DFT results

Calculations on C₂₂H₁₄N₂ [P2₁/c] with r2SCAN+D3(BJ) yield a distance from nitrogen to the closest atom in its first coordination shell of 1.010 Å and a maximum first-shell N–neighbour separation r_max of 1.010 Å.